[transition-state theory on rev-vdW-DF2//r2SCAN+rVV10] pristine TiN(100), reaction Mo(CO)6 → Mo(CO)5* + CO* at a full inhibitor layer of pyridine (bound by pyridine → C5H4N* + ½ H2; 4.5 per nm²), A = 1.78 nm², P = 10 Pa (remark: not checked against measurements; from a constrained structure, not a true saddle; the inhibitors move aside, over an unknown barrier; with estimated vibrations): log10 of the reactive sticking coefficient at 250 °C = -46.3